Simulation summary

crystal & case & method & remark & result \\
\hline
bare Cu(100) & reaction Hf(NMe2)4 → C8H23HfN4* + H* (by C-H scission; Hf(NMe2)4 = tetrakis(dimethylamido)hafnium) at a full inhibitor layer of butanethiol (bound by BuSH → C4H9S* + ½ H2; 5.9 per nm²), 1.01 nm² cell & rev-vdW-DF2//r2SCAN+rVV10 & not checked against measurements; a surface atom is drawn up, over an unknown barrier; from a constrained structure, not a true saddle & TS energy relative to separated reactants 3.51 eV; transition-state energy relative to the adsorbed state 4.12 eV \\
amorphous HfO2 with 6.7 OH per nm² & reaction O-H* + InMe3 → O-InMe2* + CH4 (InMe3 = trimethylindium) at a full inhibitor layer of (dimethylamino)trimethylsilane (bound by SiMe3(NMe2) + H* → SiC3H9* + C2H7N; 2.5 per nm²), less one molecule per cell,, 1.19 nm² cell & r2SCAN+rVV10 & not checked against measurements; one patch of a glass that a learned potential made & TS energy relative to separated reactants -0.38 eV; transition-state energy relative to the adsorbed state 0.86 eV; ΔE‡ shift of the TS level by the inhibitor (inhibited − uninhibited, best site on each) 0.44 eV; adsorbed-product state energy with respect to the isolated reactants -1.08 eV; energy of the separated products relative to the separated reactants -2.03 eV \\
dehydrated a-SiO$_{2}$ (1.4 free OH nm⁻², strained and exposed Si) & reaction Ru(tmm)(CO)3 → Ru(tmm)(CO)2* + CO (Ru(tmm)(CO)3 = tricarbonyl(trimethylenemethane)ruthenium) at a full inhibitor layer of (dimethylamino)trimethylsilane (bound by SiMe3(NMe2) → SiC3H9* + C2H6N*; 0.7 per nm²), 1.45 nm² periodic slab model & ωB97M-V//r2SCAN+rVV10 & not checked against measurements; one patch of a glass that a learned potential made; the slab has a lower form & TS energy relative to separated reactants 0.69 eV; transition-state energy relative to the adsorbed state 1.49 eV; ΔE‡ shift of the TS level by the inhibitor (inhibited − uninhibited, best site on each) -0.30 eV; adsorbed-product state energy with respect to the isolated reactants 0.32 eV; energy of the separated products relative to the separated reactants 0.53 eV \\
clean (0001) facet of Ru & reaction Ru(tmm)(CO)3 → C7H5O3Ru* + H* (by C-H scission; Ru(tmm)(CO)3 = tricarbonyl(trimethylenemethane)ruthenium) at a full inhibitor layer of (dimethylamino)dimethyl(octyl)silane (bound by SiMe2(nOct)(NMe2) → SiC12H28N* + ½ H2; 1.9 per nm²), less one molecule per cell,, 1.57 nm² periodic slab model & rev-vdW-DF2//r2SCAN+rVV10 & not checked against measurements; the reference layer relaxed to a lower form; the top may be a constrained point on the way into the layer & TS energy relative to separated reactants -0.38 eV; ΔE‡ shift of the TS level by the inhibitor (inhibited − uninhibited, best site on each) 2.65 eV \\
clean (110) facet of W & reaction [C8H20NSi]* + HfCl4 → Cl* + [C8H20NSi]HfCl3* at a full inhibitor layer of (tert-butyl)(dimethylamino)dimethylsilane (bound by SiMe2(tBu)(NMe2) → SiC8H20N* + ½ H2; 2.0 per nm²), 1.48 nm² periodic slab model & rev-vdW-DF2//r2SCAN+rVV10 & not checked against measurements; an unconfirmed saddle & TS energy relative to separated reactants 0.76 eV; transition-state energy relative to the adsorbed state 1.21 eV \\
bare TiN(100) & reaction Mo(CO)6 → Mo(CO)5* + CO* at a full inhibitor layer of 1-hexyne (bound by BuCCH → C6H9* + ½ H2; 5.6 per nm²), 1.78 nm² cell & r2SCAN+rVV10 & not checked against measurements; from a constrained structure, not a true saddle; the inhibitors move aside, over an unknown barrier & TS energy relative to separated reactants 3.61 eV; ΔE‡ shift of the TS level by the inhibitor (inhibited − uninhibited, best site on each) 4.69 eV \\
clean (110) facet of Mo & reaction [C4H9S]* + AlCl3 → Cl* + [C4H9S]AlCl2 at a full inhibitor layer of butanethiol (bound by BuSH → C4H9S* + ½ H2; 5.9 per nm²), 1.54 nm² periodic slab model & optB88-vdW//r2SCAN+rVV10 & not checked against measurements; from a constrained structure, not a true saddle; the products lie above the transition state; the top may be a constrained point on the way into the layer & TS energy relative to separated reactants 1.72 eV \\
Si$_{0.5}$Ge$_{0.5}$(100) carrying OH on the Si and H on the Ge of each dimer, alternately on either side of the row & reaction Ge-H* + Ru(tmm)(CO)3 → Ge-Ru(CO)3(tmm·H)* (Ru(tmm)(CO)3 = tricarbonyl(trimethylenemethane)ruthenium) at a full inhibitor layer of (dimethylamino)trimethylsilane (bound by SiMe3(NMe2) + H* → SiC3H9* + C2H7N; 3.3 per nm²), less one molecule per cell,, 1.22 nm² periodic slab model & r2SCAN+rVV10 & not checked against measurements; from a constrained structure, not a true saddle; one random arrangement of the alloy & TS energy relative to separated reactants 0.73 eV; transition-state energy relative to the adsorbed state 1.30 eV; ΔE‡ shift of the TS level by the inhibitor (inhibited − uninhibited, best site on each) -0.31 eV \\